Calculated properties

The (11-20) face of gold gallium sulfide AuGaS2 (R-3m, rhombohedral) (3.6-Å-thick slab) was studied in optB88-vdW (remark: doubtful: it includes the strain energy of another functional's geometry), where its surface formation energy equals 0.2 J/m². Mg2SeI2 (R-3m, rhombohedral) was studied in optB88-vdW (remark: doubtful: it includes the strain energy of another functional's geometry), where its formation energy from the elements equals -1.5 eV per atom. Within HSE06, the vanadium iron carbide V5FeC2 (Pmn2_1, orthorhombic) is found to have a formation energy from the elements of -0.2 eV per atom. intermetallic Co4Cu (I4/mmm, tetragonal) was studied in r2SCAN, where its electronic density of states near the Fermi level (within about 0.4 eV) equals 0.759 states/eV per atom, its spin polarisation near the Fermi level equals -64.93 % and its highest spin magnetic moment among all atomic sites equals 1.911 Bohr magnetons. Within vdW-DF-cx, a Cd(Pd) center in intermetallic Zr2PdAu3 (P4mm, tetragonal) (1-in-4 replacement) is found to have an electronic density of states near the Fermi level (within about 0.4 eV) of 0.500 states/eV per atom. Within PBEsol, a neutral V(Au) center (13-fold site) in intermetallic MgAu8Al2 (P-1, triclinic) (33-atom cell, chemical potentials of the pure elements) is found to have a formation enthalpy of 0.7 eV. intermetallic Pt3Cu4(11-20) surface (R3m, rhombohedral) (4.0-Å-thick slab) was studied in HSE06, where its calculated E_g equals 0.0 eV. A neutral V(H) center in a sheet of LaHI2 (64-site supercell) was studied in r2SCAN, where its total spin magnetic moment of the cell equals 1 Bohr magnetons and its highest spin magnetic moment among all atomic sites equals 0.076 Bohr magnetons. A neutral Te(i) center in SrPbTeO6 (P312, trigonal) (27-atom cell, chemical potentials of the pure elements) was studied in r2SCAN, where its formation enthalpy equals 2.2 eV. fluorite-type PtIn2(311) surface (9.6-Å-thick slab) was studied in LDA (remark: doubtful: it includes the strain energy of another functional's geometry), where its surface formation energy equals 1.4 J/m². A B(C) center (site 2 of 4) in Si3C2Sn (P3m1, trigonal) (1-in-12 replacement) was studied in optPBE-vdW (remark: doubtful: it includes the strain energy of another functional's geometry), where its ΔE_sub equals -1.1 eV. Within HSE06, the mercury zinc selenide Hg3ZnSe4 (I-42m, tetragonal) is found to have a calculated E_g of 0.3 eV. Within PET-OMat-S (machine-learned potential), the (010) face of niobium phosphide NbP2 (C2/m, monoclinic) (9.7-Å-thick slab) is found to have a surface formation energy of 1.6 J/m². Within PBEsol, a slab model of the (001) surface of intermetallic Sr2Pd (slab thickness of about 10 Å) is found to have a unit-cell parameter a of 4.702 angstrom, a lattice parameter b of 8.237 angstrom, an average nearest-neighbor distance of 3.065 angstrom and a separation of the outermost nuclei along the surface normal of 9.045 angstrom. A H(F) center in a sheet of UO2F2 (1-in-14 replacement) was studied in PBEsol, where its electron affinity equals 6.5 eV. A neutral Sb-on-Ge antisite (site 2 of 2) in La8Ge5Sb (I-4) (28-atom cell) was studied in r2SCAN, where its electronic density of states near the Fermi level (within about 0.4 eV) equals 0.649 states/eV per atom. intermetallic Ba2Au(110) surface (Fd-3m, cubic) (11.6-Å-thick slab) was studied in r2SCAN, where its average nearest-neighbor distance equals 3.214 angstrom, its slab thickness between the outermost nuclei equals 9.245 angstrom and its minimum interatomic distance equals 3.186 angstrom. Within PBEsol, intermetallic Hf6FeNi(100) surface (I4/mmm, tetragonal) (11.2-Å-thick slab) is found to have a surface formation energy of 1.8 J/m². The (11-20) surface of W2C (P-31m) (7.8 Å film) was studied in HSEsol, where its calculated E_g equals 0.0 eV. As measured, bulk W2C (hexagonal) has a band gap of 0 eV (a metal, no gap). Within r²SCAN+SOC, a neutral Nb vacancy (3-fold site) in NbN (P-62m) (36-atom cell) is found to have an electronic density of states near the Fermi level (within about 0.4 eV) of 0.220 states/eV per atom. Within PBEsol, the (11-20) face of mercury arsenide HgAs2 (P-3m1, trigonal) (5.5-Å-thick slab) is found to have a surface formation energy of 0.4 J/m². intermetallic WNiAl(010) surface (Cmmm, orthorhombic) (14.7-Å-thick slab) was studied in HISS+SOC, where its electronic density of states near the Fermi level (within about 0.2 eV) equals 0.532 states/eV per atom. Within PBEsol, the (100) face of hafnium silicide Hf3Si2 (P4/mbm, tetragonal) (14.0-Å-thick slab) is found to have an electronic density of states near the Fermi level (within about 0.2 eV) of 0.820 states/eV per atom. The (110) face of zirconium vanadium nitride Zr2VN2 (C2/m, monoclinic) (12.3-Å-thick slab) was studied in LDA, where its vacuum work function equals 2.4 eV.